Computed values

Compound; Space group; Case; Theory; Remark; Result
InGaZnO4; P2/m, no. 10; N–Al defect pair (N_O–Al_Ga), Ga and Zn ordered in rows, charge +2, C1 but nearly Cs symmetry, local vibrational mode: the 4th highest of 4 found about its light atoms, mainly a stretch of Al-N; DFT (r2SCAN); "its lab check passed, but had no case like this; the defect has a further local mode, which wasn't calculated; may lie within the host's longitudinal optical band"; isotope shift of the harmonic wavenumber (¹⁵N in place of ¹⁴N at the defect's N) -5.1 cm-1
Σ21 (541)[-111] symmetric tilt grain boundary in diamond-cubic Si; -; -; DFT (r2SCAN); may depend on the cell's size; shortest Si-Si distance 2.29 Å
Ca-substituted rutile TiO2 (16-f.u. supercell, 1 Ca_Ti, 1 oxygen vacancy); -; lowest arrangement found, stress-free, space group Fmm2, the ideal rutile cell's axes a ≤ b, single domain at 0 K and fixed strain; DFT (LDA); "the same calculation in r2SCAN+rVV10 missed its lab check; the rutile cell can't hold a distortion that may lower it; the cell is polar, so this may be a frozen ferroelectric's response; undoped rutile TiO2 comes out much too soft"; "lowest principal static permittivity 40.4; middle principal static permittivity 134; highest principal static permittivity 242"
the reaction CH3N* → CH2N* + H* on Al-terminated θ-CuAl2(001); -; -; harmonic transition-state theory on rev-vdW-DF2; this method missed its lab check on barriers; "log10 of the forward rate constant in s⁻¹ (200 °C) -0.3; log10 of the forward rate constant in s⁻¹ (300 °C) 2.0; log10 of the forward rate constant in s⁻¹ (400 °C) 3.6; log10 of the backward rate constant in s⁻¹ (300 °C, per site at unit coverages) 7.9"
reaction RuCp2(g) + SiCl4(g) + 7 H2(g) → RuSi(s) + 5 C2H4(g) + 4 HCl(g); -; -; ωB97M(2) with measured sublimation enthalpies and rev-vdW-DF2's formation energy of the solid; the same calculation in ωB97M-V missed its lab check; reaction enthalpy at 298 K 2.55 eV
the aqueous cleavage of the In-O bond of In(OH)2(H2O)-OIn(OH)2(H2O) (a cluster model of In2O3) by H3PO4; -; 3 further explicit waters, etchant at 1 mol/L, a path on which the metal first binds the new group; ωB97M-V/SMD//B3LYP-D4; "this method missed its lab check; includes the metal's uptake of water; the metal may hold too few waters; forms with a further bridge, which can be much lower, were left out"; "Gibbs energy of the reactant complex relative to the separated reactants (25 °C) -79.6 kJ/mol; Gibbs energy of the first transition state relative to the separated reactants (In-O forms, 25 °C) -60.5 kJ/mol; Gibbs energy of the first intermediate relative to the separated reactants (with the bond whole and a new group other than water on the metal, 25 °C) -74.2 kJ/mol; Gibbs energy of the second intermediate relative to the separated reactants (with the bond whole and a new group other than water on the metal, 25 °C) -96.2 kJ/mol; Gibbs energy of the third transition state relative to the separated reactants (In-O forms, 25 °C) -84.7 kJ/mol; Gibbs energy of the third intermediate relative to the separated reactants (with the bond whole and a new group other than water on the metal, 25 °C) -102.6 kJ/mol"
otherwise H-covered Si(001)-2×1; -; "reaction Si3H8(g) → SiH(SiH3)2* + H* (dissociative adsorption; SiH(SiH3)2 goes to the Ge atom and H to the Si atom) at the two atoms of one dimer (bare Si and bare Ge), 2.36 nm² cell"; HSE06-D3(BJ)//r2SCAN+rVV10; not checked against measurements; "adsorption energy before reaction (negative if bound) -0.84 eV; reaction energy (from the separated reactants to the product) -2.64 eV"
MoP; P-6m2, no. 187; suspended (10-10)-oriented film, 1.12 nm in thickness,, thickness: 8 atomic layers, surfaces: nonequivalent, top termination: P; DFT (r2SCAN); this method missed its lab check on elements' work functions; work function (mean of the top and bottom faces) 4.77 eV
bare TiN(100); -; reaction Si2Cl6 → Si(SiCl3)Cl2* + Cl*, 1.16 nm² cell; r2SCAN+rVV10; an unconfirmed saddle; "Bader charge of the reacting Ti atom at the transition state 1.96 e; Bader charge of the reacting Si atom at the transition state 1.33 e; Bader charge of the reacting Cl atom at the transition state -0.66 e"
a free-standing (112) film of 8 cation layers cut from tetragonal (P42/nmc) ZrO2; -; indexed on a 3.6 × 3.6 × 5.2 Å cell, 1×2 cell, bare; r2SCAN+rVV10; "not checked against measurements; it may have no barrier to the lower form; only metastable"; "surface energy (mean of both faces) 1.91 J/m²; energy relative to the bulk monoclinic (P21/c) phase 612.7 meV per cation; energy above the lowest structure found for this film 26 meV per cation; magnitude of the difference between its faces' vacuum levels 0.32 eV"
dissociation of adsorbed Co(CH2CHCH2)(CO)3 into adsorbed Co(CH2CHCH)(CO)3 and H on Co/Si-terminated CoSi(100) at a preadsorbed Si coverage of 14.1 nm⁻²; -; periodic surface cell of 1.56 square nanometres; RPBE//rev-vdW-DF2; "the surface itself rearranges; an adsorbed state may be short-lived"; reverse activation barrier from the separately adsorbed products 0.70 eV
etch reaction of GeH2(GeH3)-GeH3 with NH4⁺/HF2⁻ (germanium cluster model, Ge-Ge bond breaking, aqueous); -; 3 extra waters included explicitly, relative to the preassociated etchant at 1 M, direct path without adduct, other than the lowest found; LC-ωPBE-D3(BJ)/SMD//B3LYP-D4; "this method missed its lab check; rough, as a constrained structure stands in for a saddle; ωB97M-V's barriers for Ge and SiGe are far above those from measured etch rates"; Gibbs energy barrier at 25 °C (largest rise from the reactants or any minimum reached first) 174.3 kJ/mol
monoclinic ZrO2 (P21/c) alloyed with Si at 3.12% of the metal sites; -; σ = 0, single SQS configuration, Zr31SiO64; DFT (r2SCAN); not checked against measurements; mean optical permittivity 4.80
Ru(0001), with a quarter layer of O in hcp hollows (2×2); -; "surface Ru atom (bonded to H, O and 9 Ru; 1.1 Å below the adsorbate-free surface's top heavy atom; one of 2 alike) beside reacted BH3 (split into BH2 (on O and Ru) and H (on Ru)), coverage 0.99 per nm²"; r2SCAN+rVV10; other products may be lower; "bond length Ru-H 1.85 Å; bond length Ru-O 2.01 Å; shortest bond length Ru-Ru 2.58 Å; longest bond length Ru-Ru 2.83 Å"
substrate-free 1L h-BN with one adsorbed H atom; -; -; hybrid DFT (HSE06); "the conduction band edge is a weakly bound state; such values missed their lab check"; "transition level below conduction band (+1/0) 3.14 eV; transition level below conduction band (0/-1) 2.69 eV"
elementary step N2H4* + Cl* ⟶ NH2NH* + HCl* on Cl-precovered Rh(111) at 4.0 Cl per nm²; -; periodic surface cell of 1.01 square nanometres; optB88-vdW//rev-vdW-DF2; "the same calculation in rev-vdW-DF2 missed its lab check on clean surfaces' barriers; an adsorbed state may be short-lived"; reverse activation barrier from the separately adsorbed products 0.24 eV